half-Heusler MnCoTe | DFT (PBEsol) | net magnetic moment 1.33 μB/atom
tetragonal Sr2RuTaO6 (No. 123), +0.8% biaxial strain in the (001) plane | r2SCAN meta-GGA | net magnetic moment 0.11 μB/atom
tetragonal MoMnN (No. 119) | DFT (PBEsol) | net magnetic moment 0.68 μB/atom
orthorhombic Fe7Pt8Ni (No. 65) | DFT (PBEsol) | net magnetic moment 1.46 μB/atom
FePtPdNi (Pmmm), at 4 GPa | DFT (PBE) | net magnetic moment 1.16 μB/atom
tetragonal Nb2CrB2 (No. 127) | DFT (PBE) | net magnetic moment 0.00 μB/atom
orthorhombic SrCaMn4O8 (No. 71) | PBE+U | net magnetic moment 0.00 μB/atom
trigonal PtReSe4 (No. 156), at 4.5 GPa | DFT-LDA | net magnetic moment 0.15 μB/atom
tetragonal PMnO3 (No. 99), at 5 GPa | DFT (PBE) | net magnetic moment 0.60 μB/atom
monoclinic Ca4Cr6WO16 (No. 5) | r2SCAN meta-GGA | net magnetic moment 0.00 μB/atom
cubic ordered Ta0.5Nb0.5Mn2 (No. 216) | LDA (VWN) (remark: doubtful) | net magnetic moment 0.00 μB/atom
Li5Fe2Ni3O10 (P-1) | r2SCAN meta-GGA | net magnetic moment 0.65 μB/atom
tetragonal Ba2TiRuO6 (No. 123) | r2SCAN meta-GGA (remark: doubtful) | net magnetic moment 0.20 μB/atom
tetragonal Fe2Mn (No. 139) | LAK (remark: doubtful: it relaxed to a cell whose proportions differ from the given one's by over 8%) | net magnetic moment 3.15 μB/atom
ZrTaCoSi2 (I-4m2) | WC | net magnetic moment 0.33 μB/atom
MoCrO4 (Cmm2) | DFT (PBE) | net magnetic moment 0.00 μB/atom